Simulation summary

formula & symmetry & system & functional & remark & result & experiment \\
\hline
ordered Ga$_{0.5}$Al$_{0.5}$N(100) surface & Pmn2$_{1}$, #31 & 9.5 Å slab & PBEsol+D3 & doubtful: it includes the strain energy of another functional's geometry & surface energy σ 2.40 J/m² & - \\
NaNCO & R3m & - & r²SCANh & - & computed maximum bandgap in the neighbourhood of the Fermi energy 5.766 eV; computed energy gap between occupied and unoccupied states 5.766 eV & - \\
rock-salt LiCl(001) surface & - & 5.1 Å slab & HSEsol & - & computed lowest direct bandgap 7.153 eV & bulk LiCl (rock-salt, Fm-3m): band gap = 9.5 eV (approximate) \\
ordered In$_{0.25}$Ga$_{0.25}$Al$_{0.5}$P & Cm & (010) surface, film thickness 5.9 Å & r2SCAN meta-GGA & - & electron affinity (EA) 4.95 eV & - \\
TiReSi & P-62m & (10-10) surface, 19.7 Å film & DFT (PBE) & - & surface energy σ 2.75 J/m² & - \\
zinc-blende GaN(110) surface & - & 11.1 Å slab & MS2 & - & electron affinity (EA) 4.15 eV & GaN (P63mc): electron affinity = 4.1 eV (n-type) \\
K$_{3}$B$_{2}$Nb$_{3}$O$_{12}$ & P$\bar{6}$2m, #189 & - & DFT (PBE) & doubtful: it includes the strain energy of another functional's geometry & E$_{f}$ -2.54 eV per atom & - \\
WO$_{3}$ & P4/mmm, #123 & neutral tungsten self-interstitial (W$_{\mathrm{i}}$), in-plane strain: -0.5% biaxial, plane: (001), cell size: 32 atoms, μ_W at the W-rich limit & DFT (PBE) & doubtful: it includes the strain energy of another functional's geometry & defect formation energy 3.26 eV & - \\